[r²SCAN] VCeRbO5 in C2/c: nearest neighbours (V–O) = 1.71 Å, nearest neighbours (Ce–O) = 2.10 Å, nearest neighbours (Rb–O) = 2.75 Å
[r²SCAN+rVV10] C14H16CuN8O10 in P-1: nearest neighbours (Cu–N) = 1.95 Å